* diffusion of the pair of substitutional S and a vacancy on Si sites along the coincidence interface of tetragonal MoSi2(110) with bcc Ta(110), surface cell ratio 3:7, misorientation 24.7°, Ta strain ε1 = 1.4%, ε2 = -3.1%: RPBE (remark: the same calculation in r2SCAN missed its lab check; an idealized interface) segregation energy from the same defect in bulk MoSi2 (negative if bound) -1.31 eV
* platinum dialuminide (PtAl2) (space group Fm-3m, cubic), Re diffusion by exchange with a vacancy, occupying the Al lattice site, associated with a missing Al atom: DFT-r2SCAN (remark: this method missed its lab check; a structure wasn't relaxed in its final electronic state) activation energy of diffusion at a fixed vacancy concentration 1.78 eV
* clean m-ZrO2(001), surface Zr atom (bonded to 4 O, and to Cl of the adsorbate; 0.9 Å below the adsorbate-free surface's top heavy atom) beside reacted SiMe3Cl (split into C3H9Si (on O) and Cl (on Zr)), adsorbed at a surface density of 0.93 × 10¹⁴ per cm²: PBEsol ΔSCF on r2SCAN+rVV10 geometries (remark: its lab check passed, but had no case like this; the surface is metastable, as it has a lower form; its calibration, in a metal, may not carry over; other products may be lower; less sure for a transition metal in a compound) core-level Zr 3d5/2 binding energy (from the vacuum level of the adsorbate-free surface, calibrated to one measured line) 186.87 eV
* Si0.5Ge0.5(100)-(2×1):H (one H bonded to each dimer atom), band of the bend of GeH bonded to Ge and two Si (mixed with the bend of GeH bonded to three Si; 2 modes per cell) at the reacting site before the step Si-H* + MoO2Cl2 → Si-MoO2Cl* + HCl, 1.2 nm² supercell: DFT-PBEsol (remark: not checked against measurements; one random arrangement of the alloy) infrared intensity (per cell, field normal to the surface) 0.1 km/mol
* ZB indium phosphide, Bi dopant on an In site (BiIn), μ_tot(q = +1) = 1 μB, μ_tot(q = 0) = 0 μB: DFT-r2SCAN (remark: this method missed its lab check) transition level above valence band (+1/0) 0.51 eV, transition level below conduction band (+1/0) 0.52 eV
* tantalum nitride (TaN) (space group P-62m, hexagonal), Sc diffusion by exchange with a vacancy, occupying the Ta lattice site, associated with a missing Ta atom: optB86b-vdW on r2SCAN geometries (remark: the same calculation in r2SCAN missed its lab check; may not be converged with the cell's size) activation energy of diffusion at a fixed vacancy concentration 4.18 eV
* monoclinic hafnium oxide, interstitial Cu adjacent to a Si dopant on a Hf site (Cu_{i}–Si_{Hf}), charge +2, spin 1/2, about C1 symmetry, nucleus: Cu with 5 O at 1.91 to 2.24 Å, 1 Si at 2.52 Å and 1 Hf at 2.74 Å, part of the defect and with the most spin: DD-PBE0 on HSE06 geometries net spin on the atom (in its Voronoi cell) 0.661 electrons
* α-cristobalite SiO2(101) with a surface NH2 density of 4.9 nm⁻², etch step (*O)3SiF + HF(g) + H2O(g) → (*O)2SiF2 + *OH + H2O(g) (HF breaking the Si-O back bond, with H2O as the proton's relay), 1.63 nm² supercell: r2SCAN+rVV10 (remark: a proton is already shared or passed in the adsorbed state; other bonds change too; the surface is metastable, as it has a lower form) zero-point correction to the activation barrier (from the adsorbed state) -0.03 eV, zero-point correction to the co-adsorption energy of both molecules before reaction 0.24 eV
* acetic acid adsorbed on bare diamond(100), with symmetric dimers (2×1), 0.99 intact molecules per nm²: RPBE-D3//r2SCAN+rVV10 (remark: the same calculation in r2SCAN+rVV10 missed its lab check; at best metastable, as a reacted form is lower in r2SCAN+rVV10) adsorption energy (negative if bound) -1.64 eV
* amorphous Ga2O3, one Kr atom, at one cell's lowest site, centred 2.22 Å from the nearest atom of the undisturbed glass, closest contact Kr to O 2.75 Å: rev-vdW-DF2 on r2SCAN+rVV10 geometries (remark: not checked against measurements; a learned potential made the glass) solution energy (from the free gas, negative if bound) 1.72 eV
* gaseous SbEt, name: ethylantimony: binary-encounter-Bethe (BEB) theory on G0W0 levels//ωB97X-D3(BJ) (remark: not checked against measurements) electron energy at the peak of the ionization cross section 59 eV
* pre-reaction complex of the gas-phase oxidative addition Ir(Me-amd)(CO)2 + HI → IrH(Me-amd)I(CO)2, singlet; Me-amd: N,N'-dimethylacetamidinate: PW6B95-D3(BJ)//ωB97X-D3(BJ) (remark: not checked against measurements) enthalpy at 298 K relative to the separated reactants -42.9 kJ/mol